[TPSS] Sn₂SiGeO₈ (Imm2) (remark: doubtful: it includes the strain energy of another functional's geometry): mixing energy relative to SnGeO₄ and SnSiO₄ in the I41md structure = 2.717 meV per atom